Simulation summary

* C_O close to the interface of the a-SiO2/a-InGaZnO4 heterostructure, model no. 2, depth in a-InGaZnO4 = 2.0 Å, relative to interface 1: TASK (remark: one site in one model; shallow levels aren't counted; includes a wider rearrangement of the stack) lowest-formation-energy charge state with the Fermi level at the valence band edge of amorphous InGaZnO4 4 e, stable defect charge for the Fermi level at the bottom of the conduction band of amorphous InGaZnO4 0.00 e
* O vacancy decorated with NH near the interface of amorphous Al2O3 on amorphous InGaZnO4, depth in a-InGaZnO4 = 2.4 Å, relative to interface 1: HSE06 (remark: one site in one model; shallow levels aren't counted) lowest-formation-energy charge state with the Fermi level at the valence band edge of amorphous InGaZnO4 2 e, stable defect charge for the Fermi level at the bottom of the conduction band of amorphous InGaZnO4 0.00 e
* V_O + 2 H near the a-HfO2/a-InGaZnO4 interface, depth in a-InGaZnO4 = 0.8 Å, relative to interface 1: TASK (remark: one site in one model; shallow levels aren't counted; the passivant doesn't stay bonded at the defect; includes a wider rearrangement of the stack) lowest-formation-energy charge state with the Fermi level at the valence band edge of amorphous InGaZnO4 4 e, stable defect charge for the Fermi level at the bottom of the conduction band of amorphous InGaZnO4 2 e